Computed values

SrGaTaS5 (space group C2/c)
functional: r2SCAN+D3(BJ)
volume: 23.0 Å3/atom

TlCs$_3$F$_4$ (space group R3m, rhombohedral), biaxial ε$_∥$ = +1%, (0001) plane
functional: G0W0+BSE
binding energy of the lowest Q = 0 exciton: 1.635 eV
optical gap (lowest bright exciton): 5.685 eV
refractive index n at 589 nm with electron-hole interaction: 1.658

Co$_2$MnLu$_2$ (space group Immm, orthorhombic)
functional: PBEsol
B$_0$: 110 GPa

Ca4Sc6O13 (space group I-43m)
functional: HSE06
volume: 17.9 Å3/atom